Calculated properties

According to CCSD(T)//PBE0-D3(BJ), the gas-phase reaction SiI3N(C(CH3)(NCH3))(CH3) → SiI2N(C(CH3)(NCH3))(CH3) + I has a ΔH_298K of reaction of 274.9 kJ/mol.

At the r2SCAN on r2SCAN+rVV10 geometries level, one NH3 molecule in amorphous silicon oxycarbide with 9% C and no H (modelled as Si42C10O64) (at one cell's bottleneck, in a ring of 9 Si and 9 O atoms, centred 2.39 Å from the nearest atom of the undisturbed glass, closest contact H to O 2.17 Å) (remark: not checked against measurements; the glass is a bond-switching model; for the intact gas, which may also react with the glass) shows an E_a for permeation (highest transition state on the easiest route through the glass vs. the free gas) of 0.20 eV and a diffusion energy barrier ΔE_diff (top of the easiest pathway through the glass, with the lowest-energy site as zero) of 1.07 eV.

According to r2SCAN+rVV10, tricarbonyl(trimethylenemethane)ruthenium adsorbed on a full inhibitor layer of butanoic acid (bound by nPrCOOH + OH* → C4H7O2* + H2O; 3.4 per nm²) on amorphous SiO2 with 4.1 OH per nm² (1.45 nm² cell) (remark: not checked against measurements; one patch of a glass that a learned potential made; the slab has a lower form) has a molecular adsorption energy (negative if bound) of -0.70 eV.

According to HSE06 on r2SCAN geometries, an O atom (bonded to 1 In and 3 Zn; 2.96 Å from the defect) at an O vacancy holding one H (charge -1; as H on metal; the missing O was bonded to 2 In and 2 Zn; nearest metals Zn at 1.8 Å, In at 2.0 Å, Zn at 2.3 Å, In at 2.7 Å and In at 3.7 Å) in In-Ga-Zn oxide (amorphous, 5:1:6 metal atomic ratio) (remark: such values missed their lab check; a learned potential made the glass; it may ionize in a larger cell; metals trap two of the electrons, and in HSE06 such forms are almost never as stable as charge +1; the sign means little, as η is near 1) has a ¹⁷O C_Q of -2.54 MHz.

At the rev-vdW-DF2 level, the elementary step SiCl3N(CH3)2* + * → SiCl2N(CH3)2* + Cl* on tetragonal MoSi2(112) with Si termination (remark: the saddle is mainly another motion than the bond's breaking) shows a Si-Cl bond length in the transition state (breaking bond) of 2.20 Å, an imaginary frequency of the transition state (magnitude, rigid slab) of 36 1/cm, a net Bader charge on the adsorbate in the activated complex of -0.70 e and a ZPE difference between transition state and initial state of -0.03 eV.

According to r2SCAN+rVV10, the etch step *Ga + *OH + HF(g) + HF(g) → *Ga-F + HF(g) + H2O(g) (HF turning OH into H2O, with a second HF as the proton's relay) on GaAs(110), with one OH on each top Ga and one H on each top As (simulation cell with a 1.35 nm² cross-section parallel to the surface) (remark: the surface is metastable, as it has a lower form) has a Bader charge on the reacting Ga atom in the transition state of 1.11 e and a Bader charge on the reacting O atom in the transition state of -1.30 e.

According to transition-state theory on r2SCAN+rVV10, the reaction SiH2Cl2(g) → SiH2Cl* + Cl* (dissociative adsorption; SiH2Cl goes to the P atom and Cl to the Si atom) at the two atoms of one dimer (bare Si and bare P) on otherwise H-passivated Si(001)-2×1 surface (cell cross-section 2.36 nm² parallel to the surface) (remark: this method missed its lab check on barriers; a barrierless path may exist) has a log rate (base 10, s⁻¹ per free site) with the gas at 1 Torr as the initial state, at 400 °C of -4.2, a log rate (base 10, s⁻¹ per free site) with the gas at 1 Torr as the initial state, at 600 °C of -2.8, a log rate (base 10, s⁻¹ per free site) with the gas at 1 Torr as the initial state, at 800 °C of -1.9, a log rate (base 10, s⁻¹ per free site) with the gas at 1 Torr as the initial state, at 1000 °C of -1.2, a log10 of the surface reaction rate constant in s⁻¹, starting from the adsorbed state, at 400 °C of 4.5 and a log10 of the surface reaction rate constant in s⁻¹, starting from the adsorbed state, at 600 °C of 6.2.

According to HSE06 on r2SCAN geometries, an In atom (bonded to 6 O; 3.73 Å from the defect) at an O vacancy (charge 0; the missing O was bonded to 4 In; nearest metals In at 1.8 Å, In at 2.2 Å, In at 2.3 Å, In at 2.5 Å and In at 3.7 Å) in In-Ga-Zn oxide (amorphous, 5:1:3 metal atomic ratio) (remark: such values missed their lab check, which had only other elements; a learned potential made the glass; the sign means little, as η is near 1) has a ¹¹⁵In nuclear quadrupole coupling constant (C_Q) of 76 MHz.

According to one-shot HSE06 on r2SCAN+rVV10 orbitals and geometries, a free-standing (010) film of 8 cation layers cut from polar orthorhombic (Pmn21) HfO2 (indexed on a 3.4 × 5.1 × 3.8 Å cell, bare) (remark: not checked against measurements) has a relative energy of the parent bulk polymorph, referenced to bulk monoclinic P21/c of 136.2 meV per cation.

According to r2SCAN with semicore states, an In atom (bonded to 5 O at 2.06 to 2.34 Å) in In-Ga-Zn oxide (amorphous, 2:1:2 metal atomic ratio) (melt-quench model no. 4, without defects) (remark: such values missed their lab check, which had only other elements; a learned potential made the glass) has a ¹¹⁵In nuclear quadrupole coupling constant (C_Q) of -215 MHz.

At the HISS level, substitutional Zn on the In site near the amorphous Al2O3/bixbyite In2O3(001) interface (in bixbyite In2O3, 3.9 Å from interface 1) (remark: one site in one model; the same calculation in HSE06 missed its lab check) shows a +1/-1 transition level above the VBM of bixbyite In2O3 of 1.39 eV.

At the HSE06 ΔSCF level, an Al atom (bonded to 4 O at 1.82 to 2.01 Å; 1.6 Å from the defect's centre; 1.9 Å into the amorphous Al2O3 from the interface) at an O vacancy (charge 0; 0.3 Å into the amorphous Al2O3 from the interface) in a stack of a-HfO2-coated a-Al2O3 (remark: atoms' shifts narrowly missed their lab check; one small model of the interface; the frozen core made Al's shifts 12% off in test molecules) shows an Al 2p binding energy shift with respect to the same atom without the defect of -0.71 eV.